Simulation summary

Within r2SCAN meta-GGA, CuGePS in Pca2_1 is found to have a volume of 18.7 Å³ per atom.
Within r2SCAN meta-GGA, Ta6NiOs in Pm-3 is found to have a shear modulus of 113 GPa and a Young's modulus of 292 GPa.
Within r2SCAN meta-GGA, the (111) surface of TiO2-II in Pbcn (on: cation) (remark: with the H2O split) is found to have an adsorption energy of H2O on a metal or metalloid ion of -1.47 eV and an adsorption energy of H2O on a metal or metalloid ion less that of NH3 of -0.08 eV.
Within r2SCAN+rVV10, a ZnBe3Te4(2 1 0) slab in Pmn2_1 is found to have a surface energy of 0.49 J/m².